Simulation summary

With r2SCAN+rVV10, we obtain for a (100) slab of triclinic copper(II) tantalate (P-1, triclinic) (film 3.6 angstroms in thickness) (remark: not the ground state) an ionization potential (IP) of 6.37 eV.
Calculations on a (100) slab of orthorhombic ordered In0.4Al0.6P0.6As0.4 (Imm2, orthorhombic) (film 8.1 angstroms in thickness) with PBEsol yield an ionization potential (IP) of 5.36 eV.
With r2SCAN, we obtain for a 2D sheet of 1T-platinum diselenide (1-layer) an ionization potential (IP) of 5.96 eV.
Calculations on a (11-20) slab of trigonal CsSnSbBr6 (P312, trigonal) (film 7.4 angstroms in thickness) with HSE06 yield an ionization potential (IP) of 6.88 eV.
With r2SCAN, we obtain for a (010) film of TlF (about 9 Å thick, with In for the outermost Tl) an ionization potential (IP) of 5.78 eV.
With r2SCAN, we obtain for the (11-20) surface of Na3LuCl6 (R-3) (14.0 Å film) an ionization potential (IP) of 7.38 eV.
Calculations on a (100) slab of orthorhombic BaNiO2 (Cmcm, orthorhombic) (film 11.3 angstroms in thickness) with r2SCAN+rVV10 yield an ionization potential (IP) of 2.89 eV.
With SCAN, we obtain for the (11-20) surface of Ba2NH (P-3m1) (7.7 Å film) an ionization potential (IP) of 1.61 eV.
Calculations on the (010) surface of YNbN2O (Pmc21) (18.5 Å film) with r2SCAN+D3(BJ) yield an ionization potential (IP) of 5.38 eV.
With TM, we obtain for a (010) slab of orthorhombic SrLaAuSTe2 (Cmcm, orthorhombic) (film 21.6 angstroms in thickness) an ionization potential (IP) of 3.71 eV.
Calculations on a slab cut parallel to the (10-10) plane of Rb2AgRhCl6 (approximately 12 Å thick, indexed in the ordered unit cell, with Na on the outermost Rb sites) with PBEsol yield an ionization potential (IP) of 5.61 eV.
Calculations on the (11-20) surface of MgCN2 (R-3m) (4.9 Å film) with MGGAC yield an ionization potential (IP) of 5.47 eV.
With HISS, we obtain for a sheet of Ga2TeS (remark: doubtful) an ionization potential (IP) of 5.55 eV.
Calculations on a (010) slab of monoclinic MgCd5Te6 (Cm, monoclinic) (film 13.7 angstroms in thickness) with BLYP yield an ionization potential (IP) of 5.12 eV.
Calculations on the (100) surface of Ba5SSe4 (Immm) (6.9 Å film) with GAM yield an ionization potential (IP) of 3.47 eV.
Calculations on the (11-20) surface of In5N3P2 (R3m) (3.7 Å film) with r2SCAN yield an ionization potential (IP) of 5.48 eV.
Calculations on a (11-20) slab of hexagonal ordered Sc2CS0.5Se0.5 (P-6m2, hexagonal) (film 3.4 angstroms in thickness) with HSE06 yield an ionization potential (IP) of 4.75 eV.
With r2SCAN, we obtain for a (001) slab of monoclinic lead selenate (P2_1/c, monoclinic) (film 3.5 angstroms in thickness) an ionization potential (IP) of 7.58 eV.
With r2SCAN, we obtain for a (001) slab of orthorhombic calcium metaplumbate (Pnma, orthorhombic) (film 8.5 angstroms in thickness) an ionization potential (IP) of 6.28 eV.
With HSE06, we obtain for a (100) slab of triclinic CsVSSe2 (P-1, triclinic) (film 10.9 angstroms in thickness) (remark: doubtful: this k-mesh is coarse for a metal) an ionization potential (IP) of 4.39 eV.
With HSE06, we obtain for the (100) surface of Al2S3 (C2/m) (14.9 Å film) an ionization potential (IP) of 6.87 eV.
With r2SCAN+D3(BJ), we obtain for a 2D sheet of rhombohedral ScSiSe3 (R-3, rhombohedral) (2-layer-thick film) an ionization potential (IP) of 6.44 eV.
Calculations on a N-for-S substitution (NS) in a sheet of ordered GaSe0.5S0.5 (1 out of 8) with PBEsol yield an ionization potential (IP) of 5.67 eV.
Calculations on a (100) slab of orthorhombic Zn3SSeTe (Imm2, orthorhombic) (film 6.1 angstroms in thickness) with r2SCAN yield an ionization potential (IP) of 5.49 eV.